Computed values

GLLB-SC run on titanium tin carbide (TiSn3C4) [No. 156] finished: m_e* = 0.77 m_0
GGA-PBEsol run on BeZn3S2Se2 [No. 35], -0.5% biaxial strain parallel to (001) finished: static ε_r = 9
r²SCAN run on intermetallic SrCaPtAu [No. 216] (remark: without LO-TO splitting) finished: highest optical phonon frequency at Γ = 178 1/cm
HSE run on barium iridium rhodium oxide (BaIrRhO6) [No. 149], under uniaxial strain of +1% in the [0001] direction, other dimensions fixed (remark: doubtful) finished: computed bandgap = 0.5 eV